1. low-density amorphous InGaZnO4 (5.53 g/cm³), Zn atom (bonded to 5 O; 3.61 Å from the defect) at an O vacancy holding one H (charge +1; as H on metal; the missing O was bonded to 2 In, 1 Ga and 1 Zn; nearest metals Ga at 1.8 Å, In at 2.2 Å, In at 2.6 Å, Zn at 3.6 Å and Zn at 3.7 Å): r2SCAN (remark: not checked against measurements; a learned potential made the glass; includes a lasting rearrangement of the glass; without the cell's charged background, about 0.2 eV higher per unit of positive charge; with the core hole its sign may differ) Zn 1s binding energy shift without final-state effects, relative to the Zn average in the defect-free film -0.38 eV, Zn 1s binding energy shift in the initial-state approximation, relative to the same atom without the defect 0.08 eV